PBE0-D3(BJ) on r2SCAN+rVV10 geometries predicts that the reaction Si-N + H2 → Si-H + H-N of one molecule with one Si-N bond in SiOCN glass (H atomic fraction 11%, model stoichiometry Si$_{40}$O$_{40}$N$_{18}$C$_{10}$H$_{14}$) (at one 1.74 Å bond picked for a low transition state, with the attacked Si bonded to 1 O, 1 N and 2 C, and the leaving N to 1 H and 2 Si at angles of 113° and 121° to the bond) (remark: the glass is a bond-switching model) has a theoretical E$_{g}$(Γ) before the molecule arrives of 6.67 eV, a theoretical HOMO–LUMO gap of the reactant-complex cell at Γ of 6.75 eV and a theoretical zone-center band gap of the reacted supercell of 6.59 eV.
PBE0-D3(BJ) on r2SCAN+rVV10 geometries gives the reaction Si-O + HF → Si-F + H-O of one molecule with one Si-O bond in porous methylated silica glass (SiCOH) containing two CH3 groups per three Si (modeled by Si$_{27}$C$_{18}$O$_{45}$H$_{54}$) (one bond selected for low E$_{TS}$, r = 1.64 Å, θ(Si–O–Si) = 128°, nearest neighbors of attacked Si: 3 O and 1 C, of leaving O: 2 Si) (remark: the glass is a bond-switching model) a theoretical E$_{g}$(Γ) before the molecule arrives of 7.82 eV, a theoretical HOMO–LUMO gap of the reactant-complex cell at Γ of 7.71 eV, a theoretical supercell bandgap at the Γ point in the transition state of 7.76 eV and a theoretical zone-center band gap of the reacted supercell of 7.75 eV.
PBE0-D3(BJ) on r2SCAN+rVV10 geometries predicts that the reaction Si-CH3 + NH3 → Si-NH2 + CH4 of one molecule with one Si-CH3 bond in a-SiC:H (42 at.% H, Si$_{40}$C$_{44}$H$_{60}$) (one representative site: d(Si–C) = 1.89 Å, attacked Si neighbors 4 C, leaving C neighbors 3 H + 1 Si, ∠Si–C–X = 111°, 111°, 112° from this bond) (remark: the glass is a bond-switching model) has a theoretical E$_{g}$(Γ) before the molecule arrives of 4.67 eV, a theoretical HOMO–LUMO gap of the reactant-complex cell at Γ of 4.66 eV, a theoretical supercell bandgap at the Γ point in the transition state of 3.74 eV and a theoretical zone-center band gap of the reacted supercell of 4.68 eV.
r2SCAN+rVV10 predicts that the reaction Al-O + HF → Al-F + H-O of one molecule with one Al-O bond in glassy Al$_{2}$O$_{3}$ (one typical bond, r = 1.74 Å, θ(Al–O–Al) = 114°/116° to it, nearest neighbors of attacked Al: 4 O, of leaving O: 3 Al) (remark: a learned potential made the glass) has a theoretical E$_{g}$(Γ) before the molecule arrives of 4.46 eV.
PBE0-D3(BJ) on r2SCAN+rVV10 geometries gives the reaction Nb-O + H2O → Nb-OH + H-O of one molecule with one Nb-O bond in amorphous Nb2O5 (at one 1.91 Å bond picked as typical, with the attacked Nb bonded to 5 O, and the leaving O to 2 Nb at an angle of 151° to the bond) (remark: a learned potential made the glass) a theoretical E$_{g}$(Γ) before the molecule arrives of 5.09 eV and a theoretical HOMO–LUMO gap of the reactant-complex cell at Γ of 5.06 eV.
PBE0-D3(BJ) on r2SCAN+rVV10 geometries predicts that the reaction Si-C + CH3OH → Si-OCH3 + H-C of one molecule with one Si-C bond in a-SiCN:H with 39 at.% H (modeled as Si$_{36}$N$_{22}$C$_{28}$H$_{54}$) (a single typical 1.87 Å bond between the attacked Si (bound to 1 N, 3 C) and the leaving C (bound to 2 H, 2 Si, angles to the bond 105°, 113°, 117°)) (remark: the glass is a bond-switching model) has a theoretical E$_{g}$(Γ) before the molecule arrives of 5.49 eV, a theoretical HOMO–LUMO gap of the reactant-complex cell at Γ of 5.54 eV, a theoretical supercell bandgap at the Γ point in the transition state of 5.46 eV and a theoretical zone-center band gap of the reacted supercell of 5.71 eV.
PBE0-D3(BJ) on r2SCAN+rVV10 geometries gives the reaction Si-O + HCl → Si-Cl + H-O of one molecule with one Si-O bond in phosphorus-doped oxide (PSG) with 1 P per 8 Si (Si$_{32}$P$_{4}$O$_{74}$ cell) (one bond chosen as representative, 1.62 Å long, coordination 4 O at the attacked Si and 2 Si at the leaving O, angle at that O 141°) (remark: the glass is a bond-switching model) a theoretical E$_{g}$(Γ) before the molecule arrives of 7.85 eV, a theoretical HOMO–LUMO gap of the reactant-complex cell at Γ of 7.22 eV and a theoretical zone-center band gap of the reacted supercell of 6.89 eV.
PBE0-D3(BJ) on r2SCAN+rVV10 geometries predicts that the reaction B-C + H2 → B-H + H-C of one molecule with one B-C bond in SiBCN glass (H atomic fraction 8%, model stoichiometry Si$_{28}$B$_{24}$N$_{54}$C$_{8}$H$_{10}$) (for a single B–C bond of 1.55 Å chosen as representative, the attacked B having 2 N and 1 C nearest neighbours and the leaving C having 2 B and 2 Si, at 99°, 111° and 118° to the bond) (remark: the glass is a bond-switching model; this glass's gap and easiest reactions may be those of defects) has a theoretical E$_{g}$(Γ) before the molecule arrives of 4.09 eV, a theoretical HOMO–LUMO gap of the reactant-complex cell at Γ of 4.12 eV, a theoretical supercell bandgap at the Γ point in the transition state of 4.09 eV and a theoretical zone-center band gap of the reacted supercell of 4.09 eV.